First-principles data

Compound & Symmetry & Case & Theory & Remark & Calculated band gap narrowing [eV] & Valence band edge relative to the perfect crystal's [eV] & Conduction band edge relative to the perfect crystal's [eV] \\
\hline
SiC & F-43m & (110) APB, after lateral rigid-body translation from the ideal structure, 2% in-plane biaxial tensile strain, fault spacing 29 Å & r2SCAN & not checked against measurements; a shift away from the gap comes only from the repetition; not converged with the faults' spacing & 0.753 & 0.774 & 0.021 \\
BN & P6_3mc & intrinsic I1 fault on the (0001) plane, repeat distance 48 Å & HSE06 on r2SCAN geometries & a shift away from the gap comes only from the repetition & -0.051 & -0.003 & 0.048 \\